First-principles data

According to MACE-MPA-0 (machine-learned potential), SiGe3C2O2S2 (P1) has a Hill-averaged shear modulus G_H of 31.22 GPa, a Young's modulus (Voigt–Reuss–Hill average) of 75.60 GPa, a highest Gamma-point phonon wavenumber of the calculated cell of 803.6 cm^-1, a Ge₂COS–Si₂COS mixing energy (Cc endmembers as reference) of -1.684 meV/atom, a Voigt-Reuss-Hill Poisson ratio ν_VRH of 0.211 and an aggregate compressional wave velocity V_P of 4.926 km/s.
According to GFN1-xTB (tight binding), Al₅InAs₅P (Cm) has a Hill-averaged shear modulus G_H of 24.98 GPa, a Young's modulus (Voigt–Reuss–Hill average) of 66.44 GPa, a highest Gamma-point phonon wavenumber of the calculated cell of 402.6 cm^-1, an In₆As₅P–Al₆As₅P mixing energy (Cm endmembers as reference) of -140.7 meV/atom, a Voigt-Reuss-Hill Poisson ratio ν_VRH of 0.330 and an empirical-model Hv of 3.772 GPa.